Calculated properties

## free-standing (100) film of 6 cation layers cut from body-centred tetragonal (P42/mnm) ZnO, indexed on a 5.5 × 5.5 × 3.3 Å cell, 2×1 cell, with 2 HF taken up on each face per 36 Å² cell
PBEsol on r²SCAN+rVV10 geometries results
remark: not checked against measurements
surface formation energy (mean of both faces, relative to the crystal and free HF at 0 K): -0.29 J/m²
total energy minus the energies of bulk wurtzite (B4, P63mc) and isolated HF at 0 K: 7.6 meV per cation
relative energy of the parent bulk structure with respect to wurtzite (P63mc): 61.9 meV per cation
ΔE per adsorbed HF with respect to the clean film (negative when adsorption is favored): -1.078 eV

## bare Ge(100) p(2×2) surface with tilted dimers, C atom (bonded to O, and to Ge of the surface) of intact adsorbed CO, coverage 0.78 per nm²
r²SCAN on r²SCAN+rVV10 geometries results
remark: less sure, as electrons probably drifted into a level that the hole pulls down
QTAIM charge of C in the presence of the core hole, including the hole's charge: 0.26 e
ΔN_Bader of the adsorbate (core-hole state minus ground state, overestimates charge transfer): 1.02